formula & space group & case & functional & remark & result \\
\hline
Si in place of Hf at the 180° domain wall on (010) in polar orthorhombic (Pca21) HfO2 & - & with the tetragonal pattern reversed and the polar layers in register, which is locally Pbca, at -2% biaxial strain across the polar axis, charge 0, defect at (0, 0, 0) of the non-polar parent's cell, one defect per 52 Å² of wall & r2SCAN on r2SCAN+rVV10 geometries & not checked against measurements & defect binding energy at the domain wall, where positive values favor binding 0.015 eV; absolute difference in defect energy between the two domains 0.000 eV \\
aqueous [Ce(C5H7O2)2(H2O)4]⁺ & - & square antiprismatic, doublet, ligand bound by 4 carbonyl O; ligand, in any protonation state: acetylacetonate & B3LYP-D4/C-PCM with no outer waters & - & O–H distance for the bond involving the most positive hydrogen atom 0.970 angstrom; zero-point energy (ZPE) 826.4 kJ/mol; coordination number of cerium 8 \\
fifth transition state in the aqueous cleavage of the Si-N bond of Si(NH2)2(OH)-NHSiH3 (a cluster model of silicon nitride) by water & - & 4 further explicit waters, in pure water, associative path; at this point: Si-N breaks & B3LYP-D4/C-PCM & - & Si–N(leaving group) distance 2.415 angstrom; magnitude of the imaginary frequency ν‡ 168 cm⁻¹ \\
amorphous multicomponent oxide with In, Ga and Zn cations in a mole ratio of 2:1:3 & - & O atom (bonded to 3 In and 1 Zn; 3.41 Å from the defect) at an O vacancy holding one H (charge +1; as H on metal; the missing O was bonded to 2 In and 2 Zn; nearest metals Zn at 2.0 Å, In at 2.3 Å, In at 2.3 Å, Zn at 3.0 Å and Zn at 3.1 Å) & LAK on r2SCAN geometries & such values missed their lab check; a learned potential made the glass & ¹⁷O quadrupole coupling C_Q (eQV_zz/h) 2.04 MHz \\
α-cristobalite SiO$_2$(101) with 4.9 Q3 silanols (single Si-OH) per nm² & - & reaction O-H* + O-SiCl3* → (O)2SiCl2* + HCl (later ligand exchange; following O-H* + SiCl4 → O-SiCl3* + HCl; the grafted Si is bonded to one O of the surface), 1.63 nm² simulation cell & ωB97M-V//r2SCAN+rVV10 with a CCSD(T) cluster correction & not checked against measurements & overall reaction energy, products separated 0.20 eV; reaction energy, final state = products on the surface before desorption -0.10 eV; desorption energy of the gaseous product 0.30 eV \\
amorphous multicomponent oxide with In, Ga and Zn cations in a mole ratio of 10:1:1 & - & In atom (with a share of the trapped electrons; neighbours O at 2.16, 2.22, 2.26 and 2.28 Å; nearest metal In at 2.87 Å; 1.91 Å from the defect) at an O vacancy with one H 2.3 Å away (charge -1; as H on metal; the missing O was bonded to 3 In; the metals nearest to the vacant site are In at 1.5 Å, In at 1.9 Å, In at 2.3 Å, In at 3.1 Å and In at 3.5 Å) & r²SCAN & not checked against measurements; a learned potential made the glass; it may ionize in a larger cell; metals trap two of the electrons, and in HSE06 such forms are almost never as stable as charge +1; without the cell's charged background, about 0.2 eV higher per unit of positive charge; with the core hole its sign may differ & initial-state In 1s binding energy relative to the average for indium in the defect-free film 0.34 eV; initial-state indium 1s core-electron binding energy minus that of the same atom without the defect 0.40 eV \\
CdTe & - & Ti on the Cd site, lowest-energy structure taken separately for each charge & HSE & not checked against measurements & (+1/0) charge transition level above the VBM at -1.5% hydrostatic volume change 0.722 eV; (+1/0) charge transition level above the VBM at +1.5% hydrostatic volume change 0.729 eV; (+1/0) transition level above the valence band maximum under -2% biaxial (001) in-plane strain, for the lowest-energy orientation 0.685 eV; (+1/0) transition level above the valence band maximum under +2% biaxial (001) in-plane strain, for the lowest-energy orientation 0.648 eV; thermodynamic transition level (+1/0) relative to the valence band maximum, uniaxial stress along [110] giving -1% strain, energetically preferred orientation 0.689 eV; thermodynamic transition level (+1/0) relative to the valence band maximum, uniaxial stress along [110] giving +1% strain, energetically preferred orientation 0.705 eV \\
Mo & Im-3m & Cl-H pair (Cl on Mo's site and interstitial H), 108-site supercell, 2.20 Å apart, sharing no host neighbours, H beside 3 Mo & PBEsol on rescaled r2SCAN geometries & not checked against measurements & E$_b$ (positive if bound) 0.576 eV \\
monoclinic HfO$_2$ & - & Nb on the Hf site paired with the O self-interstitial, charge 0, spin 1/2, about C1 symmetry, nucleus: O with 3 Hf at 2.05 to 2.10 Å, 4.4 Å from the atom with the most spin & HSE & this charge is never the stable one & ¹⁷O isotropic hyperfine coupling constant -5.10 MHz; ¹⁷O anisotropic HFCC A$_{aniso}$ (A∥ = A$_{iso}$ + 2A_aniso) -2.94 MHz; net spin within the atom's Voronoi cell 0.016 electrons; l = 0 projected spin population in the atom's PAW sphere 0.001 electrons; l = 1 component of the spin population in the atom's PAW sphere 0.014 electrons \\
polar orthorhombic Hf$_{0.5}$Zr$_{0.5}$O$_2$ with Ce substituting for 12.5% of the cations & - & polar-phase (111) in-plane lattice, ε$_∥$ = -2%, this phase in its lowest-energy epitaxial orientation, single quasirandom Hf$_{14}$Zr$_{14}$Ce$_4$O$_{64}$ supercell & r2SCAN+rVV10 & - & volume per cation 33.81 Å³; average in-plane normal stress, (σ$_1$ + σ$_2$)/2, tension positive -7.3 GPa \\
substitutional Gd_Hf defect at the (110) 180° domain wall of Pca2_1 HfO$_2$ & - & tetragonal pattern reversed, polar layers in register, charge -1, defect at (0, 0, 0) in the non-polar parent cell, one defect per 73 Å² of wall, wall moving with O crossing the cation plane & r2SCAN+rVV10 & not checked against measurements; depends on the cell's width; uncorrected for its images' field, which can attract the wall & largest overall uphill energy for the domain wall to get past the defect, easier of the two directions 0.324 eV; overall migration barrier of the domain wall past the defect in the harder direction 0.382 eV \\
amorphous In-Ga-Zn oxide (In:Ga:Zn = 5:1:6) & - & Zn atom (bonded to 4 O; 2.62 Å from the defect) at an O vacancy with one H 3.3 Å away (charge -1; as H on metal; the missing O was bonded to 2 In and 2 Zn; the metals nearest to the vacant site are In at 1.6 Å, Zn at 1.8 Å, Zn at 2.0 Å, Zn at 2.3 Å and Zn at 3.6 Å) & r²SCAN & not checked against measurements; a learned potential made the glass; it may ionize in a larger cell; metals trap two of the electrons, and in HSE06 such forms are almost never as stable as charge +1; without the cell's charged background, about 0.2 eV higher per unit of positive charge; with the core hole its sign may differ & initial-state Zn 1s binding energy relative to the average for zinc in the defect-free film -0.16 eV; initial-state zinc 1s core-electron binding energy minus that of the same atom without the defect -0.13 eV \\